Simulation summary

crystal; case; method; remark; reaction energy of ligand uptake [eV]
alpha-AlF₃ (011̄2) slab with one surplus AlF₃ formula unit on the surface; reaction Al* + en(g) → Al(en)* (en = ethylenediamine) at the added Al atom (originally bonded to 5 F), 1.92 nm² cell; HSE06-D3(BJ)//r2SCAN+rVV10; not checked against measurements; -2.95